DFT results

Cu2 La1 Sb2 Zr1 (P-3m1) by PBEsol → elastic stiffness c44 70.65 GPa, orientationally averaged unscreened plasma frequency 2.967 eV, ab-plane unscreened plasma frequency 2.881 eV, unscreened plasma frequency along c 3.134 eV, bulk resistivity × MFP, directional mean 24.16 10⁻¹⁶ Ω m², bulk resistivity × MFP, basal plane 25.83 10⁻¹⁶ Ω m²
Au1 Cu1 Hf1 In1 (F-43m) by PBEsol → elastic stiffness c44 65.23 GPa, orientationally averaged unscreened plasma frequency 5.326 eV, bulk resistivity × MFP, directional mean 13.61 10⁻¹⁶ Ω m², νH 0.385, polycrystalline longitudinal sound velocity 3.795 km/s, S-wave velocity of the polycrystalline material 1.643 km/s
As1 Ga1 S4 (I-4) by PET-MAD-S 1.6+D3(BJ) (machine-learned potential) → elastic stiffness c44 30.15 GPa, νH 0.233, polycrystalline longitudinal sound velocity 3.902 km/s, S-wave velocity of the polycrystalline material 2.303 km/s, Debye temperature derived from elastic moduli 265.6 K
C1 Nb1 W1 (P3m1) by PET-MAD-S 1.6 (machine-learned potential) → elastic stiffness c44 86.56 GPa, νH 0.315, polycrystalline longitudinal sound velocity 5.796 km/s, S-wave velocity of the polycrystalline material 3.012 km/s, Debye temperature derived from elastic moduli 424.7 K
Nb4 Pt1 (I4/m) by PET-OMat-S (machine-learned potential) → elastic stiffness c44 53.82 GPa, highest Γ-point phonon frequency of the simulation cell 240.2 1/cm, νH 0.358, polycrystalline longitudinal sound velocity 4.982 km/s, S-wave velocity of the polycrystalline material 2.341 km/s, Debye temperature derived from elastic moduli 300.9 K
Mg3ZnSe4 (R-3m) by PET-OMAD-S (machine-learned potential) → elastic stiffness c44 38.34 GPa, νH 0.263, polycrystalline longitudinal sound velocity 4.938 km/s, S-wave velocity of the polycrystalline material 2.801 km/s, Debye temperature derived from elastic moduli 343.0 K
ordered RbCd₀.₅Zn₀.₅Bi (P-6m2) by PBEsol → elastic stiffness c44 8.97 GPa, νH 0.240, polycrystalline longitudinal sound velocity 2.623 km/s, S-wave velocity of the polycrystalline material 1.533 km/s, Debye temperature derived from elastic moduli 151.5 K
C1 F2 Sc2 (P-3m1) by PET-MAD-S 1.6 (machine-learned potential) → elastic stiffness c44 36.06 GPa, νH 0.171, polycrystalline longitudinal sound velocity 5.706 km/s, S-wave velocity of the polycrystalline material 3.593 km/s, Debye temperature derived from elastic moduli 503.1 K
Ge5 Si1 (P6₃mc) by PBEsol → elastic stiffness c44 40.10 GPa, νH 0.224, Vickers hardness predicted by an empirical model 7.356 GPa, polycrystalline longitudinal sound velocity 5.304 km/s, S-wave velocity of the polycrystalline material 3.164 km/s, Debye temperature derived from elastic moduli 370.7 K
Al8 Ni1 Ti2 (P4/mmm) by EAM (force field) → elastic stiffness c44 22.39 GPa, νH 0.366, polycrystalline longitudinal sound velocity 5.296 km/s, S-wave velocity of the polycrystalline material 2.435 km/s, Debye temperature derived from elastic moduli 316.4 K
Lu1 Sb1 Se1 (I4/mmm) by r²SCAN → elastic stiffness c44 29.27 GPa, νH 0.284, polycrystalline longitudinal sound velocity 3.881 km/s, S-wave velocity of the polycrystalline material 2.133 km/s, Debye temperature derived from elastic moduli 244.0 K
Cd2HgZnS4 (P3m1) by PET-MAD-S 1.6+D3(BJ) (machine-learned potential) → elastic stiffness c44 14.21 GPa, νH 0.380, polycrystalline longitudinal sound velocity 3.972 km/s, S-wave velocity of the polycrystalline material 1.746 km/s, Debye temperature derived from elastic moduli 204.4 K